We ran HSE on NiTaB in Cmcm (P = 8 GPa) and found that its density of states within about 0.2 eV of the Fermi energy is 0.231 states/eV per atom.
When TiMo4Ge3 in I4/mmm is calculated with HSE, the density of states within about 0.2 eV of the Fermi energy is 0.508 states/eV per atom, the modulus of rigidity (Hill average) is 76.11 GPa, the E_VRH is 201.8 GPa, the stiffness matrix element C11 is 342.7 GPa, the stiffness matrix element C12 is 70.33 GPa and the stiffness matrix element C13 is 151.2 GPa.
We ran GGA-PBEsol on Hf2Ru2C3 in C2/m ([001] axis strained uniaxially by +1.5%) and found that its density of states within about 0.2 eV of the Fermi energy is 0.521 states/eV per atom, its strain energy per atom is 2.379 meV per atom and its uniaxial stress (tension positive) is 4.268 GPa.
We ran DFT-LDA on CuCo4Ta in F-43m and found that its density of states within about 0.2 eV of the Fermi energy is 1.418 states/eV per atom, its spin polarization P close to the Fermi level is -37.43 % and its maximum spin magnetic moment on a single atom is 0.338 μB.
When V2HfC2 in R-3m is calculated with MS-PBEl, the density of states within about 0.2 eV of the Fermi energy is 0.365 states/eV per atom.
When B2 YMg is calculated with DFT-LDA, the density of states within about 0.2 eV of the Fermi energy is 1.200 states/eV per atom and the Fermi-surface average of vF is 2.879 10⁵ m/s.
We ran v2-sregTM on IrTi in Pm-3m (P = 4 GPa) and found that its density of states within about 0.2 eV of the Fermi energy is 1.707 states/eV per atom.
We ran r²SCAN on NiPtBa2O6 in Fm-3m and found that its density of states within about 0.2 eV of the Fermi energy is 0.428 states/eV per atom, its spin polarization P close to the Fermi level is -98.54 % and its maximum spin magnetic moment on a single atom is 1.730 μB.
We ran rev-vdW-DF2 on TiNb3CN3 in R3m (-3% biaxial strain in the (10-10) plane) and found that its density of states within about 0.2 eV of the Fermi energy is 0.363 states/eV per atom.
We ran r²SCAN on Pt3CuIr4 in Fmm2 and found that its density of states within about 0.2 eV of the Fermi energy is 1.215 states/eV per atom.
When Cu4BaP2 in R-3m (biaxial ε∥ = -3%, (0001) plane) is calculated with DFT-LDA, the density of states within about 0.2 eV of the Fermi energy is 0.307 states/eV per atom.
When Ag6Au2P in Immm is calculated with GGA-PBEsol, the density of states within about 0.2 eV of the Fermi energy is 0.314 states/eV per atom, the modulus of rigidity (Hill average) is 28.61 GPa, the E_VRH is 79.98 GPa, the polycrystalline Poisson's ratio ν (Hill average) is 0.398, the polycrystalline P-wave velocity is 3.752 km s⁻¹ and the polycrystalline transverse sound velocity is 1.547 km s⁻¹.
When AlIn3NAs3 in P3m1 (fixed Ga3AlNAs3 cell) is calculated with v2-sregTM, the density of states within about 0.2 eV of the Fermi energy is 0.068 states/eV per atom.
When PtMn2Cr in Fm-3m (fixed CrMn2Co cell) is calculated with LDA (VWN) (remark: doubtful), the density of states within about 0.2 eV of the Fermi energy is 1.229 states/eV per atom, the Fermi-surface average of vF is 1.966 10⁵ m/s, the spin polarization P close to the Fermi level is 9.84 % and the maximum spin magnetic moment on a single atom is 2.884 μB.
We ran DFT-LDA on Pt3V2 in Immm (P = 1.5 GPa) and found that its density of states within about 0.2 eV of the Fermi energy is 0.835 states/eV per atom.
We ran GGA-PBEsol on Ta5Sb in P2/m and found that its density of states within about 0.2 eV of the Fermi energy is 0.656 states/eV per atom, its modulus of rigidity (Hill average) is 67.14 GPa, its E_VRH is 181.1 GPa, its polycrystalline Poisson's ratio ν (Hill average) is 0.348, its polycrystalline P-wave velocity is 4.284 km s⁻¹ and its polycrystalline transverse sound velocity is 2.066 km s⁻¹.
We ran MS-PBEl on AlCdPdHf in F-43m and found that its density of states within about 0.2 eV of the Fermi energy is 0.350 states/eV per atom and its Fermi-surface average of vF is 6.766 10⁵ m/s.
We ran r²SCAN on ZrPdPtTl in F-43m and found that its density of states within about 0.2 eV of the Fermi energy is 0.597 states/eV per atom and its Fermi-surface average of vF is 4.848 10⁵ m/s.
When Al2Cu2Se3Te in Pm is calculated with rev-vdW-DF2, the density of states within about 0.2 eV of the Fermi energy is 0.078 states/eV per atom.
When Al2Pt2Lu in P4/nmm ([110] axis strained uniaxially by +1%) is calculated with r²SCAN, the density of states within about 0.2 eV of the Fermi energy is 0.445 states/eV per atom, the strain energy per atom is 0.743 meV per atom and the uniaxial stress (tension positive) is 1.428 GPa.
When Re2TiS4Se2 in P3m1 is calculated with r2SCAN+rVV10, the density of states within about 0.2 eV of the Fermi energy is 0.541 states/eV per atom.
We ran rMGGAC on CuIrRuNb in Pmmm (biaxial ε∥ = -1.2%, (001) plane) and found that its density of states within about 0.2 eV of the Fermi energy is 0.893 states/eV per atom and its Fermi-surface average of vF is 2.808 10⁵ m/s.
When BaYCu2Sn2 in P-3m1 (on the lattice of BaYCu2Pb2) is calculated with vdW-DF-cx, the density of states within about 0.2 eV of the Fermi energy is 0.447 states/eV per atom.
When BiScMg in P4/nmm is calculated with vdW-DF2, the density of states within about 0.2 eV of the Fermi energy is 0.665 states/eV per atom.